r²SCAN+rVV10 shifted to the HSE06 gap gives Rb$_{3}$Ba$_{2}$PaS$_{6}$ [C2/m, #12] a static index of refraction (electronic only) of 2.04, a high-frequency dielectric constant of 4.17, an index of refraction at 589 nm of 2.13, a double refraction at long wavelengths of 0.060, a refractive-index anisotropy at 589 nm of 0.073 and an Abbe number (ν$_{d}$) of 15.